| Crystal | Space group | Functional | Remark | E_f [eV atom⁻¹] |
|---|---|---|---|---|
| cubic NiRu3Si8 (nickel ruthenium silicide) | Pm-3m | LDA | - | -0.4 |
| trigonal Hf2ZrS5Te | P3m1 | PBE+D3(BJ) | - | -1.5 |
| hexagonal Sc4ZnPb intermetallic | P-6m2 | GGA-PBE | - | -0.3 |
| monoclinic AuGaAl2Sb4 (gold gallium aluminum antimonide) | Cm | LDA | doubtful: it includes the strain energy of another functional's geometry | 0.0 |
| rhombohedral SnPb4CGe4 | R3m | PET-OMAD-S (machine-learned potential) | - | 0.6 |
| tetragonal WSiC2 | P-4m2 | RPBE | doubtful: it includes the strain energy of another functional's geometry | 0.4 |
| Ag3Br2I | I4/mmm | MACE-MPA-0 (machine-learned potential) | - | -0.4 |
| cubic MgIr2Sn intermetallic | Fm-3m | GGA-PBEsol | doubtful: it includes the strain energy of another functional's geometry | -0.3 |